Formula & Space group & Case & Functional & V/N [Å³ per atom] \\
\hline
V5Pt & P-1 & - & PBEsol & 13.2 \\
Zr2Mo3Ir & R-3m & - & PBEsol & 17.4 \\
wurtzite SiGe & P6$_{3}$mc, hexagonal & - & Tersoff (force field) & 21.3 \\
SbTeS$_{2}$ & P1, triclinic & - & rVV10 & 28.4 \\
Zr$_{6}$Mn$_{2}$FeRh$_{3}$ & Cmmm, orthorhombic & - & HSE06 & 16.7 \\
La$_{2}$Rh$_{3}$Ge & R$\bar{3}$m, rhombohedral & ε$_{biax}$ = -1.5% in the (0001) plane & HSE06 & 18.5 \\
MgLaNi$_{2}$P$_{2}$ & P$\bar{3}$m1, trigonal & - & LDA & 15.2 \\
Mg$_{2}$LaPt$_{2}$ & I4/mmm, tetragonal & - & rVV10 & 21.9 \\
In$_{2}$Al$_{3}$P$_{2}$Sb$_{3}$ & R3m, rhombohedral & - & mBEEF & 27.8 \\
Sc$_{2}$SnS$_{4}$ & R$\bar{3}$m, rhombohedral & - & HSE06+D3(BJ) & 23.2 \\
HfZrMn$_{2}$Fe$_{2}$P$_{4}$ & C222, orthorhombic & - & AM05 & 12.6 \\
zincblende GaSb & - & - & optB88-vdW & 30.4 \\